V2MoC3 [#187], (10-10) surface plane; DFT (r2SCAN); surface formation energy 2.3 J/m²
Sn6As7P [C2], (100) surface; r²SCAN+rVV10; surface formation energy 0.5 J/m²
Ta3Re [#71], (001) surface plane; DFT (r2SCAN); surface formation energy 3.0 J/m²
D03 Fe3Co [#225], (331) surface plane; DFT (r2SCAN); surface formation energy 2.8 J/m²
Ge2ON2 [#36], (110) surface plane; DFT (r2SCAN); surface formation energy 1.5 J/m²
LuRh2In [#225], (331) surface plane; DFT (r2SCAN); surface formation energy 1.7 J/m²
PtSnSe [P213], (210) surface; r²SCAN+rVV10; surface formation energy 1.2 J/m²
Sc3CdN [#221], (310) surface plane; DFT (r2SCAN); surface formation energy 1.8 J/m²
ZnAlSbTe [#160], (10-11) surface plane; r²SCAN+rVV10 (remark: may be polar); surface formation energy 0.8 J/m²
ZnSi2O5 [Cccm], (010) surface; DFT (r2SCAN); surface formation energy 0.8 J/m²
MnNiSn [#216], (110) surface plane; DFT (r2SCAN); surface formation energy 1.3 J/m²
K2Hf3O6(O2) [#11], (100) surface plane; DFT (r2SCAN); surface formation energy 0.2 J/m²